Computed values

| Compound | Case | Functional | Remark | Result |
|---|---|---|---|---|
| SiH4 adsorbate on Si(110) with a complete Si–H termination layer | coverage 0.80 per nm², intact | CCSD(T)-corrected RPA+rSE//r²SCAN+rVV10 | not checked against measurements | ΔE_ads (negative means binding) -0.15 eV |
| atomic H adsorbed on amorphous SiO2 with 4.1 F per nm² | coverage 0.69 per nm² | ωB97M-V//r²SCAN+rVV10 | not checked against measurements; distant slab atoms move, so it may depend on the cell's size; one small patch, and a learned potential made the glass; the surface is metastable, as it has a lower form; a bond of the surface opens | ΔE_ads (negative means binding) -0.08 eV; binding energy relative to ½ H2 (negative = more stable than ½ H2) 2.27 eV |
| PH3 adsorbed at the a-Al2O3 surface with an F density of 7.2 per nm² | coverage 0.90 per nm², intact | r²SCAN+rVV10 | not checked against measurements; one small patch, and a learned potential made the glass; the surface is metastable, as it has a lower form | ΔE_ads (negative means binding) -0.86 eV |